Simulation summary

Calculations on Li6Be3Si2Ge [#44] with DFT (r2SCAN) yield a bulk modulus of 64 GPa. With hybrid DFT (HSE06), we obtain for Mg-site In in MgAg4Al2 intermetallic [#166] (substituted fraction x = 1/4) a density of states within about 0.4 eV of the Fermi level of 0.261 states/eV per atom. Calculations on a 2D slab of ordered MoS1.2Se0.8 [#8] (2L) with vdW-DF3-opt1 yield an ionization energy of 5.49 eV. With DFT (PBEsol), we obtain for Al-site Mg (site 2 of 4) in Ga2Al4AsSb5 [#156] (substituted fraction x = 1/16) a substitution energy of 0.35 eV.